First-principles data

[HSE06 on r2SCAN+rVV10 geometries] scandium and niobium co-doped HfO2, monoclinic P21/c polymorph, 12.5% and 12.5% of cation sites respectively, zero pressure, one Hf24Sc4Nb4O64 SQS (remark: not checked against measurements): relative energy with respect to the ferroelectric Pca2_1 phase = -67.8 meV per formula unit
[DFT (LDA)] monoclinic ZrO2, space group P21/c, with Sn substituted on 12.5% of the cation sublattice, zero pressure, one Zr28Sn4O64 SQS (remark: not checked against measurements): relative energy with respect to the ferroelectric Pca2_1 phase = -28.8 meV per formula unit
[DFT-PBEsol] tetragonal HfO2:Te (P42/nmc, Te at 12.5% of cations), zero pressure, one Hf28Te4O64 SQS (remark: the same calculation in r2SCAN+rVV10 missed its lab check; the tetragonal cell is distorted, and is tetragonal only on average): relative energy with respect to the ferroelectric Pca2_1 phase = 69.7 meV per formula unit
[DFT (r2SCAN)] monoclinic P21/c Hf0.5Zr0.5O2 with 18.8% cation-site Fe doping and 4.69% of O sites vacant for charge compensation, zero pressure, one Hf13Zr13Fe6O61 SQS (remark: not checked against measurements; an electronic state is unsure): relative energy with respect to the ferroelectric Pca2_1 phase = -70.4 meV per formula unit
[HSE06 on r2SCAN+rVV10 geometries] lutetium and tantalum co-doped HfO2, monoclinic P21/c polymorph, 6.25% and 6.25% of cation sites respectively, zero pressure, one Hf28Lu2Ta2O64 SQS (remark: not checked against measurements): relative energy with respect to the ferroelectric Pca2_1 phase = -64.5 meV per formula unit
[DFT (LDA)] zirconium-doped tetragonal HfO2 (P42/nmc) at 25% cation substitution, dopants stacked in consecutive adjacent cation planes normal to the polar structure's c axis, Hf24Zr8O64 supercell, zero stress (remark: the same calculation in r2SCAN+rVV10 missed its lab check): relative energy with respect to the ferroelectric Pca2_1 phase = 53.9 meV per formula unit
[HSE06 on r2SCAN+rVV10 geometries] Cr:ZrO2 in the antipolar Pbca phase, 6.25 cation% Cr, with compensating V_O on 1.56% of O sites, zero pressure, one Zr30Cr2O63 SQS (remark: not checked against measurements): relative energy with respect to the ferroelectric Pca2_1 phase = 1.2 meV per formula unit
[HSE06 on r2SCAN+rVV10 geometries] monoclinic P21/c HfO2 with 12.5% cation-site B doping and 3.12% of O sites vacant for charge compensation, zero pressure, one Hf28B4O62 SQS (remark: not checked against measurements): relative energy with respect to the ferroelectric Pca2_1 phase = -85.0 meV per formula unit
[DFT-PBEsol] HfO2 in the orthorhombic Pbcn structure with 12.5% Lu and 12.5% Ta substitution on the cation sublattice, zero pressure, one Hf24Lu4Ta4O64 SQS (remark: not checked against measurements): relative energy with respect to the ferroelectric Pca2_1 phase = 44.0 meV per formula unit
[r2SCAN+rVV10] tetragonal (P42/nmc) ZrO2 with uncompensated vacancies on 3.12% of the O sites, stress-free, Zr32O62 cell (remark: this method missed its lab check): relative energy with respect to the ferroelectric Pca2_1 phase = 18.7 meV per formula unit
[DFT (r2SCAN)] ZrO2 in the monoclinic P21/c structure, cation sublattice 12.5% occupied by V and 3.12% vacant to compensate the dopant charge, zero pressure, one Zr27V4O64 SQS (remark: not checked against measurements): relative energy with respect to the ferroelectric Pca2_1 phase = -50.7 meV per formula unit
[DFT (r2SCAN)] cation-anion co-doped m-HfO2 (P21/c), Sc on 3.12% of cation sites, F on 1.56% of anion sites, zero pressure, one Hf31ScO63F SQS (remark: not checked against measurements): relative energy with respect to the ferroelectric Pca2_1 phase = -60.6 meV per formula unit
[r2SCAN+rVV10] antipolar orthorhombic (Pbca) Hf0.5Zr0.5O2 with Co on 3.12% of the cation sites and compensating vacancies on 1.56% of the O sites, stress-free, one quasi-random Zr16Hf15CoO63 cell (remark: not checked against measurements): relative energy with respect to the ferroelectric Pca2_1 phase = -13.7 meV per formula unit
[r2SCAN+rVV10] monoclinic P21/c HfO2 with uncompensated V_O on 3.12% of the O sites, Hf32O62 supercell, zero stress (remark: not checked against measurements): relative energy with respect to the ferroelectric Pca2_1 phase = -35.2 meV per formula unit
[r2SCAN+rVV10] Mn-doped tetragonal (P42/nmc) ZrO2 with Mn on 6.25% of cation sites and compensating vacancies on 3.12% of O sites, zero pressure, one Zr30Mn2O62 SQS (remark: this method missed its lab check): relative energy with respect to the ferroelectric Pca2_1 phase = -9.9 meV per formula unit
[r2SCAN+rVV10] monoclinic (P21/c) ZrO2 with Gd on 6.25% of the cation sites, Ga on 6.25% of the cation sites and compensating vacancies on 3.12% of the O sites, stress-free, one quasi-random Zr28Gd2Ga2O62 cell (remark: not checked against measurements): relative energy with respect to the ferroelectric Pca2_1 phase = -17.1 meV per formula unit
[DFT-PBEsol] Hf0.5Zr0.5O2, tetragonal, S.G. P42/nmc, cation sites 6.25% Y and 6.25% Ta, zero pressure, one Hf14Zr14Y2Ta2O64 SQS (remark: the same calculation in r2SCAN+rVV10 missed its lab check): relative energy with respect to the ferroelectric Pca2_1 phase = 36.3 meV per formula unit
[r2SCAN+rVV10] monoclinic (P21/c) ZrO2 with Nd on 12.5% of the cation sites and compensating vacancies on 3.12% of the O sites, stress-free, one quasi-random Zr28Nd4O62 cell (remark: not checked against measurements; the polar phase is strongly distorted): relative energy with respect to the ferroelectric Pca2_1 phase = 3.9 meV per formula unit
[DFT-PBEsol] Ca-doped tetragonal (P42/nmc) HfO2 with Ca on 6.25% of cation sites and compensating vacancies on 3.12% of O sites, zero pressure, one Hf30Ca2O62 SQS (remark: the same calculation in r2SCAN+rVV10 missed its lab check; the tetragonal cell is distorted, and is tetragonal only on average): relative energy with respect to the ferroelectric Pca2_1 phase = -9.9 meV per formula unit
[HSE06 on r2SCAN+rVV10 geometries] monoclinic (P21/c) HfO2 with Gd on 12.5% of the cation sites, Ce on 6.25% of the cation sites and compensating vacancies on 3.12% of the O sites, stress-free, one quasi-random Hf26Gd4Ce2O62 cell (remark: not checked against measurements; the polar phase is strongly distorted): relative energy with respect to the ferroelectric Pca2_1 phase = -17.2 meV per formula unit
[DFT-PBEsol] (Al, Si)-codoped HfO2 in the antipolar Pbca structure (6.25% and 3.12% cation substitution, respectively, with compensating vacancies at 1.56% of O sites), zero pressure, one Hf29Al2SiO63 SQS (remark: not checked against measurements): relative energy with respect to the ferroelectric Pca2_1 phase = 9.4 meV per formula unit
[DFT (LDA)] antipolar orthorhombic (Pbca) HfO2 with In on 18.8% of the cation sites and compensating vacancies on 4.69% of the O sites, stress-free, one quasi-random Hf26In6O61 cell (remark: not checked against measurements): relative energy with respect to the ferroelectric Pca2_1 phase = -2.5 meV per formula unit
[DFT (r2SCAN)] non-polar orthorhombic (Pbcn) Hf0.5Zr0.5O2 with Lu on 12.5% of the cation sites and Ta on 12.5% of the cation sites, stress-free, one quasi-random Hf12Zr12Lu4Ta4O64 cell (remark: not checked against measurements): relative energy with respect to the ferroelectric Pca2_1 phase = 20.4 meV per formula unit
[DFT (LDA)] gadolinium–titanium co-doped tetragonal Hf0.5Zr0.5O2 (P42/nmc), on 6.25% and 3.12% of cation sites respectively, with 1.56% of O sites vacant as compensation, zero pressure, one Zr15Hf14Gd2TiO63 SQS (remark: the same calculation in r2SCAN+rVV10 missed its lab check): relative energy with respect to the ferroelectric Pca2_1 phase = -10.1 meV per formula unit
[DFT-PBEsol] Ni-doped tetragonal (P42/nmc) ZrO2 with Ni on 6.25% of cation sites and compensating vacancies on 3.12% of O sites, zero pressure, one Zr30Ni2O62 SQS (remark: the same calculation in r2SCAN+rVV10 missed its lab check): relative energy with respect to the ferroelectric Pca2_1 phase = -18.0 meV per formula unit
[DFT (LDA)] monoclinic (P21/c) Hf0.5Zr0.5O2 with Al on 12.5% of the cation sites, Ce on 6.25% of the cation sites and compensating vacancies on 3.12% of the O sites, stress-free, one quasi-random Hf13Zr13Al4Ce2O62 cell (remark: not checked against measurements): relative energy with respect to the ferroelectric Pca2_1 phase = -37.0 meV per formula unit
[DFT (LDA)] antipolar o-HfO2 (Pbca) doped with 12.5 cat.% Nb and with N on 6.25% of the anion sites, zero pressure, one Hf28Nb4O60N4 SQS (remark: not checked against measurements): relative energy with respect to the ferroelectric Pca2_1 phase = -4.5 meV per formula unit
[DFT-PBEsol] tetragonal (P42/nmc) Hf0.5Zr0.5O2 with Al on 6.25% of the cation sites, Ge on 3.12% of the cation sites and compensating vacancies on 1.56% of the O sites, stress-free, one quasi-random Zr15Hf14Al2GeO63 cell (remark: the same calculation in r2SCAN+rVV10 missed its lab check; the tetragonal cell is distorted, and is tetragonal only on average): relative energy with respect to the ferroelectric Pca2_1 phase = -16.8 meV per formula unit
[HSE06 on r2SCAN+rVV10 geometries] orthorhombic antipolar HfO2 (space group No. 61, Pbca) containing scandium on 3.12% and niobium on 3.12% of its cation sites, zero pressure, one Hf30ScNbO64 SQS (remark: not checked against measurements): relative energy with respect to the ferroelectric Pca2_1 phase = -12.7 meV per formula unit
[DFT-PBEsol] tetragonal (P42/nmc) HfO2 with La on 18.8% of the cation sites and compensating vacancies on 4.69% of the O sites, stress-free, one quasi-random Hf26La6O61 cell (remark: the same calculation in r2SCAN+rVV10 missed its lab check; the polar phase is strongly distorted; the tetragonal cell is distorted, and is tetragonal only on average): relative energy with respect to the ferroelectric Pca2_1 phase = -43.4 meV per formula unit
[HSE06 on r2SCAN+rVV10 geometries] monoclinic (P21/c) HfO2 with Mn on 9.38% of the cation sites and compensating vacancies on 4.69% of the O sites, stress-free, one quasi-random Hf29Mn3O61 cell (remark: not checked against measurements; the polar phase is strongly distorted): relative energy with respect to the ferroelectric Pca2_1 phase = -51.0 meV per formula unit
[DFT-PBEsol] Sm:HfO2 in the antipolar Pbca phase, 12.5 cation% Sm, with compensating V_O on 3.12% of O sites, zero pressure, one Hf28Sm4O62 SQS (remark: not checked against measurements): relative energy with respect to the ferroelectric Pca2_1 phase = -0.9 meV per formula unit